DFT results

Mg3Hg3Se2S4 (Cm), on the lattice of Cd3Hg3Se2S4 by HSE06 hybrid DFT → lowest q = 0 optical phonon frequency ν_opt (minus sign if imaginary) 29.52 cm^-1
PtRu (P4/mmm, no. 123) by r2SCAN+rVV10 → theoretical energy gap 0.00 eV